DFT results

Formula & Space group & System & Theory & Remark & Result \\
\hline
the gas-phase protolysis WBr4F + HF → WBr3F2 + HBr & - & - & PW6B95-D3(BJ)//ωB97X-D3(BJ) & the same calculation in ωB97M-V missed its lab check on activation energies; strong spin-orbit coupling is left out & activation enthalpy at 298 K relative to the separated reactants on the doublet surface 10.3 kJ/mol \\
the reaction HCOOH* → HCOO* + H* on Ir(111) precovered with 2.5 Me-amd per nm² & - & 1.61 nm² cell, Me-amd: N,N'-dimethylacetamidinate & r²SCAN+rVV10//rev-vdW-DF2 & the same calculation in rev-vdW-DF2 missed its lab check on clean surfaces' barriers; the barrier may be too high, as the path starts above the reactants' lowest state; it binds differently on the clean surface; the clean surface's cell may differ in width & change in transition-state energy from the clean surface, with both energies relative to the gas -0.10 eV \\
NMe3 adsorbed on Si(111), with one H on each top Si atom & - & coverage 0.87 per nm², intact & r²SCAN+rVV10 & - & net QTAIM charge of the adsorbate 0.00 e; vacuum-level change caused by the adsorbate -0.22 eV \\
amorphous In-Zn oxide (In:Zn = 5:1) & - & O atom (bonded to 4 In; 2.97 Å from the defect) at interstitial H (charge -1; as a hydroxyl; nearest metals In at 2.6 Å, In at 2.7 Å, In at 2.7 Å, In at 3.0 Å and In at 3.1 Å) & r2SCAN & not checked against measurements; a learned potential made the glass; it may ionize in a larger cell; metals trap two of the electrons, and in HSE06 such forms are almost never as stable as charge +1; includes a lasting rearrangement of the glass; without the cell's charged background, about 0.2 eV higher per unit of positive charge; with the core hole its sign may differ & O 1s binding energy shift in the initial-state approximation, relative to the O mean in the pristine film -0.14 eV; initial-state chemical shift of the O 1s XPS binding energy from the same atom's defect-free value -0.43 eV \\
In-substituted GaN in the layered hexagonal phase, kept flat, with In at 16.7% cation-site occupancy & - & clamped to the wurtzite phase's (0001) plane at -3% biaxial strain, one quasi-random Ga40In8N48 cell & r²SCAN+rVV10 & not checked against measurements & energy difference from the wurtzite film, E − E_film(wurtzite) 665.2 meV per formula unit \\
diamond (C) & - & Al_C-Be_C associate, charge +1, spin 1, about C3v symmetry & r²SCAN on HSE06 geometries & such values missed their lab check; not corrected for spin contamination & DSS 1237 MHz; spin-spin ZFS parameter abs(ESS) 0.00 MHz \\
reactant complex of the gas-phase abstraction Rh(Me-amd)(CO)2 + Br → Rh(CH3NC(CH2)NCH3)(CO)2 + HBr & - & doublet; Me-amd: N,N'-dimethylacetamidinate & ωB97X-D3(BJ) & - & r(C–H) of the scissile bond 1.10 Å; C–H Mayer BO (bond cleaved in the reaction) 0.93; Br-H internuclear distance for the bond formed in going from reactants to products 3.45 Å; Br–H Mayer BO (bond made in the reaction) 0.00 \\
clean GaAs(110) & - & reaction TiCl4 → TiCl3* + Cl* (dissociative adsorption), 1.35 nm² cell & transition-state theory on rev-vdW-DF2//r²SCAN+rVV10 & r2SCAN+rVV10 missed its lab check on barriers & log10 of the rate constant in s⁻¹ from the adsorbed state at 100 °C 10.0; log10 of the rate constant in s⁻¹ from the adsorbed state at 200 °C 10.6; log10 of the rate constant in s⁻¹ from the adsorbed state at 300 °C 11.0; log10 of the rate constant in s⁻¹ from the adsorbed state at 400 °C 11.3 \\
Al0.25Ga0.75N coherently grown on (0001)-oriented GaN & - & N atom (bonded to 3 Ga at 1.91 to 1.95 Å and 1 Al at 1.92 Å; 2.3 Å from the defect's centre; 6.1 Å into the Al0.25Ga0.75N from the interface at the Ga face (0001) of GaN) at interstitial H (charge -1; 4.8 Å into the Al0.25Ga0.75N from the interface at the Ga face (0001) of GaN) in a stack & HSE06 ΔSCF & atoms' shifts narrowly missed their lab check; one small model of the interface; the alloy is an ordered stand-in & EB(N 1s, with defect) − EB(N 1s, same atom without defect) -0.56 eV \\
Ta2N & P-31m, #162 & yttrium diffusing by the vacancy mechanism, on Ta's site, paired with a vacancy of Ta & RPBE on r²SCAN geometries & not checked against measurements; activation energies built on it missed their lab check & migration barrier within the (001) plane 3.47 eV; Em (3D), upper bound 4.06 eV; highest transition-state energy among the impurity hops, referenced to the ground-state impurity–vacancy complex 2.24 eV \\
amorphous indium gallium zinc oxide with an atomic ratio of In:Ga:Zn = 2:1:2 & - & O atom (bonded to 1 In, 1 Ga and 1 Zn; 2.77 Å from the defect) at interstitial H (charge -1; as a hydroxyl; nearest metals In at 2.7 Å, Zn at 2.7 Å, Zn at 2.7 Å, Ga at 2.9 Å and Zn at 3.0 Å) & r2SCAN & not checked against measurements; a learned potential made the glass; metals trap two of the electrons, and in HSE06 such forms are almost never as stable as charge +1; includes a lasting rearrangement of the glass; without the cell's charged background, about 0.2 eV higher per unit of positive charge; with the core hole its sign may differ & O 1s binding energy shift in the initial-state approximation, relative to the O mean in the pristine film -0.72 eV; initial-state chemical shift of the O 1s XPS binding energy from the same atom's defect-free value -0.30 eV \\
amorphous indium gallium zinc oxide with an atomic ratio of In:Ga:Zn = 2:1:3 & - & In atom (with a share of the trapped electrons; neighbours O at 2.20, 2.23, 2.26 and 2.45 Å; nearest metal Zn at 2.65 Å; 3.23 Å from the defect) at interstitial H (charge -1; as a hydroxyl; nearest metals Zn at 2.5 Å, Zn at 2.6 Å, In at 2.8 Å, Ga at 3.0 Å and In at 3.2 Å) & r²SCAN ΔSCF & not checked against measurements; a learned potential made the glass; it may ionize in a larger cell; metals trap two of the electrons, and in HSE06 such forms are almost never as stable as charge +1; includes a lasting rearrangement of the glass; without the cell's charged background, about 0.2 eV higher per unit of positive charge & ΔBE(In 3d) relative to the In mean in the defect-free film -0.63 eV \\
TiAlN2 & I41/amd & Ga migration by the vacancy mechanism, an ordered alloy, on N's site, paired with a vacancy of N & PBEsol on r²SCAN geometries & not checked against measurements & vacancy–solute binding energy, positive for attraction 0.78 eV \\
MoSi2 & I4/mmm & antisite disorder, long-range order parameter 0.50, where 1 is ordered and 0 random, begun with parallel moments, atoms at rest, averaged over directions & PBEsol + Kubo-Greenwood & not checked against measurements; the true value may be far higher, owing to localization; the host has few or slow carriers, so it may be off severalfold; run without spin, though such a defect may be magnetic; the lattice partly rebuilt itself on relaxing; a cell changed shape, which a film might not allow; relaxed without spin & residual electrical resistivity of the up-spin subband alone (initial moments taken as spin up) 570 μΩ·cm; single-spin-channel residual resistivity ρ0 (spin antiparallel to the initial magnetisation) 570 μΩ·cm \\
Ru(acac)3 adsorbed on Ru(10-15) precovered with 5.9 CO per nm² & - & 1.69 nm² cell, acac: acetylacetonate & rev-vdW-DF2 & - & net atoms-in-molecules (AIM) charge of the adsorbate -0.82 e; work function shift upon adsorption -2.39 eV; upper end of the adsorbate's harmonic vibrational spectrum 3123 cm^-1 \\
amorphous In-Zn oxide (In:Zn = 1:3) & - & O atom (bonded to 1 In and 3 Zn at 1.97 to 2.20 Å), defect-free, quenched sample 6 & LAK on r²SCAN geometries & such values missed their lab check; a learned potential made the glass & ¹⁷O quadrupolar coupling constant C_Q -2.26 MHz \\
reaction Ti(CH3)2Cp2* → Ti(CH3)2(Cp)* + (Cp)* on Si-terminated C54-TiSi2(111) precovered with 7.7 CH3 per nm² & - & 1.82 nm² cell & harmonic transition-state theory on rev-vdW-DF2 & this method missed its lab check on clean surfaces' barriers; the surface itself rearranges; only an estimate, as no saddle converged; may be too fast, as any rise to the separated fragments isn't counted & base-10 logarithm of the forward reaction rate constant in s⁻¹ at 200 °C -13.5; base-10 logarithm of the forward reaction rate constant in s⁻¹ at 300 °C -8.4; base-10 logarithm of the forward reaction rate constant in s⁻¹ at 400 °C -4.8; log10 of the reactive sticking coefficient at 300 °C, neglecting site blocking by the layer -21.2 \\
CaF2 & Fm-3m & P on F's site & HSE06 & - & emission FWHM at room temperature for hole capture in charge state +1 0.96 eV \\
NiAl & Pm-3m, #221 & dissolved V, rich limits set by the pure elements or spontaneous vacancies, ignoring other compounds & PBEsol on r²SCAN geometries & the same calculation in r2SCAN missed its lab check & activation energy for Al-vacancy-mediated diffusion at equilibrium under Ni-rich conditions, referenced to the most stable site 3.13 eV; equilibrium Ea for Al-vacancy-assisted diffusion from the ground-state site, Al-rich 4.57 eV \\
RuSi & Pm-3m, #221 & point defect Nb_i & RPBE on r²SCAN geometries & not checked against measurements; it pushes an atom of Si off its site & Nb defect formation energy (reference: elemental bulk Nb) 6.39 eV \\
clean RuO2(110) & - & reaction N2H4 → NHNH2* + H* (dissociative adsorption), 1.18 nm² cell & r²SCAN+rVV10 & this method missed its lab check on barriers; r2SCAN+rVV10's magnetism here may be an artefact & activation barrier relative to the adsorbed state 0.37 eV; transition state energy with respect to the isolated reactants -2.20 eV; backward reaction barrier 0.32 eV \\
amorphous In-Ga oxide (In:Ga = 1:5) & - & Ga atom (bonded to 4 O; 2.68 Å from the defect) at an O vacancy holding one H (charge -1; as H on metal; the missing O was bonded to 1 In and 2 Ga; nearest metals Ga at 1.4 Å, Ga at 1.6 Å, In at 2.4 Å, Ga at 2.9 Å and Ga at 3.4 Å) & r2SCAN & such values missed their lab check; a learned potential made the glass; metals trap two of the electrons, and in HSE06 such forms are almost never as stable as charge +1 & gallium-71 quadrupolar coupling C_Q 22.5 MHz; asymmetry parameter η of the electric field gradient tensor 0.85 \\
amorphous HfO2 with 6.7 OH per nm² & - & band of the umbrella of CH3 bonded to Si (3 modes per cell) at the reacting site after the step O-H* + SiMe3(NMe2) → O-SiMe3* + HNMe2, 1.2 nm² cell & rev-vdW-DF2 & not checked against measurements; one small patch, and a learned potential made the glass; the product may have lower forms & out-of-plane IR intensity per cell 30 km/mol \\
amorphous In-Ga-Zn oxide (In:Ga:Zn = 1:1:4) & - & In atom (bonded to 5 O; 3.29 Å from the defect) at interstitial H (charge -1; as H on metal; nearest metals Zn at 1.7 Å, In at 2.0 Å, Zn at 2.8 Å, In at 3.3 Å and Zn at 3.4 Å) & HSE06 on r²SCAN geometries & such values missed their lab check, which had only other elements; a learned potential made the glass; usually not the lowest form at this charge; the sign means little, as η is near 1 & ¹¹⁵In NQCC (C_Q) -181 MHz \\
layered hexagonal (held flat) Al0.75Sc0.25N with Mg on 4.17% of the cation sites and Hf on 4.17% of the cation sites & - & stress-free, one quasi-random Al32Sc12Hf2Mg2N48 cell & r2SCAN & not checked against measurements & energy referenced to the wurtzite polymorph 90.8 meV per formula unit \\
HfZrO4 & Pc & Ga on Hf's site next to W on Hf's site, polar orthorhombic phase, Hf and Zr in alternate (001) planes, charge -2, spin 3/2, about C1 symmetry, nucleus: Zr with 7 O at 2.04 to 2.25 Å, 3.43 Å from the atom with the most spin & HSE06 & - & Voronoi spin population of the atom 0.008 electrons; integrated s spin density inside the atomic PAW sphere 0.003 electrons; d-orbital spin population in the atom's PAW sphere 0.005 electrons \\
the gas-phase oxidative addition Rh(Me-amd)(CO) + GeH4 → RhH(Me-amd)(GeH3)(CO) & - & Me-amd: N,N'-dimethylacetamidinate & collision theory for hard spheres 5 Å across & not checked against measurements; no saddle was found, and the real rate may be far lower; may be far slower at low pressure & log10 of an upper limit on the rate constant (cm³ molecule⁻¹ s⁻¹) at 100 °C in the high-pressure limit -9.5; log10 of an upper limit on the rate constant (cm³ molecule⁻¹ s⁻¹) at 200 °C in the high-pressure limit -9.5; log10 of an upper limit on the rate constant (cm³ molecule⁻¹ s⁻¹) at 300 °C in the high-pressure limit -9.4; log10 of an upper limit on the rate constant (cm³ molecule⁻¹ s⁻¹) at 400 °C in the high-pressure limit -9.4 \\
amorphous indium gallium zinc oxide with an atomic ratio of In:Ga:Zn = 3:1:1 & - & O atom (neighbours In at 2.09 Å (which has 6 O), In at 2.12 Å (5 O), In at 2.23 Å (5 O), In at 2.53 Å (5 O); 2.55 Å from the defect) at interstitial H (charge -1; as H on metal; nearest metals In at 1.8 Å, In at 2.0 Å, Ga at 3.2 Å, Zn at 3.3 Å and Ga at 3.5 Å) & HSE06 on r²SCAN geometries & such values missed their lab check; a learned potential made the glass; usually not the lowest form at this charge & ¹⁷O quadrupolar coupling constant C_Q 2.46 MHz; asymmetry parameter η of the electric field gradient tensor 0.43 \\
amorphous ternary oxide containing gallium and zinc in a mole ratio of 1 to 5 & - & Ga atom (neighbours O at 1.79, 1.86 and 1.90 Å; H at 1.59 Å; nearest metal Zn at 3.00 Å; 1.59 Å from the defect) at an O vacancy holding one H (charge -1; as H on metal; the missing O was bonded to 1 Ga and 3 Zn; nearest metals Ga at 1.7 Å, Zn at 1.8 Å, Zn at 2.3 Å, Zn at 2.6 Å and Zn at 3.1 Å) & r²SCAN ΔSCF & not checked against measurements; a learned potential made the glass; it may ionize in a larger cell; metals trap two of the electrons, and in HSE06 such forms are almost never as stable as charge +1; without the cell's charged background, about 0.2 eV higher per unit of positive charge & ΔBE(Ga 2p) relative to the Ga mean in the defect-free film -0.14 eV \\
the reaction CuI* → Cu* + I* on Al/Cu-terminated η2-CuAl(001) (axes b < c < a) & - & - & rev-vdW-DF2 & this method missed its lab check; the saddle has no imaginary mode on a rigid slab & activation barrier relative to the adsorbed reactant 0.41 eV; Ea,app (from the gas-phase reactant) -2.89 eV \\
H abstraction, Mo((CH3)3CN)2(N(CH3)2)2(ads) → Mo((CH3)3CN)2(CH3NCH2)(N(CH3)2)(ads) + H(ads), on Mo(110) with 24.0 B atoms/nm² preadsorbed & - & 1.75 nm² cell & harmonic transition-state theory on r²SCAN+rVV10//rev-vdW-DF2 & the same calculation in rev-vdW-DF2 missed its lab check on clean surfaces' barriers; the search may have missed a lower arrangement of the layer & base-10 logarithm of the forward reaction rate constant in s⁻¹ at 200 °C 5.8; base-10 logarithm of the forward reaction rate constant in s⁻¹ at 300 °C 7.2; base-10 logarithm of the forward reaction rate constant in s⁻¹ at 400 °C 8.2 \\
α-cristobalite SiO2(101) with 4.9 single silanols per nm² & - & band of the Hf-O stretch of O bonded to Ga and Hf (mixed with the Ga-O stretch of O bonded to Ga and Hf; one mode per cell) at the reacting site after the step Ga-O-H* + HfCl4 → Ga-O-HfCl3* + HCl (earlier: GaMe3 binds at O-H and loses Me as CH4, then H2O replaces the grafted group's Me with OH, releasing CH4 (twice)), 1.6 nm² cell & rev-vdW-DF2 & not checked against measurements; the product may have lower forms & out-of-plane IR intensity per cell 130 km/mol \\